Computed values

Sn2AsBr in Pmn21 was studied in rev-vdW-DF2, where its lattice constant a equals 4.180 Å, its lattice constant b equals 11.51 Å, its lattice constant c equals 4.887 Å, its density equals 5.538 g/cm³, its mean distance to the nearest neighbour equals 2.786 Å and its mean spacing of the layers equals 11.51 Å.
Within PBE+D3(BJ), an Al substitutional on Sn (AlSn) (site 1 of 2) in a sheet of CdSn3O4 (8.33% Al) (remark: doubtful: the average over energy may be far from the value at the Fermi level itself, and can even change the other way) is found to have a density of states within about 0.4 eV of the Fermi level of 0.128 states/eV per atom.
Within r2SCAN+rVV10, TaMoTe4 in P-6m2 is found to have a density of states within about 0.4 eV of the Fermi level of 0.406 states/eV per atom.
Within DFT-r2SCAN, V2TaNbO8 in C222 is found to have a density of states within about 0.4 eV of the Fermi level of 0.323 states/eV per atom, a spin polarisation near the Fermi level of 91.70 %, a largest spin moment on one atom of 1.848 μB and an energy of mixing from VNbO4 and VTaO4 in the I-4m2 structure of 1.266 meV/atom.